crystal  case  theory  remark  E(adsorbate/surface) − E(surface) − ½E(Al2Cl6) [eV]
AlCl3 adsorbed on the hydroxylated monoclinic ZrO2 (001) surface (7.5 bridging OH/nm²)  coverage 0.93 per nm², intact  r2SCAN+rVV10  not checked against measurements  -2.12